First-principles data

* BaSr3Zn [Pm-3m]: r2SCAN meta-GGA ε″ (interband, 3 eV) 3.5, ε″ (interband, 5 eV) 1.8
* CoLaAsN [P4/nmm]: r2SCAN meta-GGA ε″ (interband, 3 eV) 10, ε″ (interband, 5 eV) 7.4
* Zn4Y3Ca [P4/mmm]: r2SCAN meta-GGA ε″ (interband, 3 eV) 12, ε″ (interband, 5 eV) 4.5
* InTaTi6 [R-3m]: r2SCAN meta-GGA ε″ (interband, 0.5 eV) 55, ε″ (interband, 0.75 eV) 44, ε″ (interband, 1 eV) 38, ε″ (interband, 1.25 eV) 29, ε″ (interband, 1.5 eV) 25, ε″ (interband, 2 eV) 19
* Ta3Sc2C4 [C2/m]: r2SCAN meta-GGA ε″ (interband, 0.5 eV) 34, ε″ (interband, 0.75 eV) 26, ε″ (interband, 1 eV) 29, ε″ (interband, 1.25 eV) 26, ε″ (interband, 1.5 eV) 20, ε″ (interband, 2 eV) 14
* FeSc2B6 [Pbam]: r2SCAN meta-GGA ε″ (interband, 3 eV) 16, ε″ (interband, 5 eV) 8.2
* Y4RuPd3 [P4/mmm]: r2SCAN meta-GGA ε″ (interband, 0.5 eV) 43, ε″ (interband, 0.75 eV) 34, ε″ (interband, 1 eV) 32, ε″ (interband, 1.25 eV) 27, ε″ (interband, 1.5 eV) 17, ε″ (interband, 2 eV) 11
* Ti2Ni9Si [P4/mmm]: r2SCAN meta-GGA ε″ (interband, 3 eV) 18, ε″ (interband, 5 eV) 8.3
* TaRu5 [P-62m]: r2SCAN meta-GGA ε″ (interband, 0.5 eV) 116, ε″ (interband, 0.75 eV) 107, ε″ (interband, 1 eV) 114, ε″ (interband, 1.25 eV) 73, ε″ (interband, 1.5 eV) 49, ε″ (interband, 2 eV) 44
* Zn4PtRh3 [R-3m]: r2SCAN meta-GGA ε″ (interband, 0.5 eV) 21, ε″ (interband, 0.75 eV) 16, ε″ (interband, 1 eV) 15, ε″ (interband, 1.25 eV) 13, ε″ (interband, 1.5 eV) 13, ε″ (interband, 2 eV) 16
* W2CeSi2C [P4/mmm]: r2SCAN meta-GGA ε″ (interband, 3 eV) 15, ε″ (interband, 5 eV) 9.5
* Pt2AgAu9 [P4/mmm]: r2SCAN meta-GGA ε″ (interband, 3 eV) 8.5, ε″ (interband, 5 eV) 5.3
* CoPu3 [Cmcm]: r2SCAN meta-GGA ε″ (interband, 3 eV) 17, ε″ (interband, 5 eV) 7.8
* Ga4Cu4Mg3 [Immm]: r2SCAN meta-GGA ε″ (interband, 3 eV) 12, ε″ (interband, 5 eV) 3.9
* Zn6LaSr2 [P6/mmm]: r2SCAN meta-GGA ε″ (interband, 0.5 eV) 69, ε″ (interband, 0.75 eV) 43, ε″ (interband, 1 eV) 33, ε″ (interband, 1.25 eV) 24, ε″ (interband, 1.5 eV) 14, ε″ (interband, 2 eV) 7.6
* Sn2Zn3Ru2 [Pnma]: r2SCAN meta-GGA ε″ (interband, 3 eV) 14, ε″ (interband, 5 eV) 14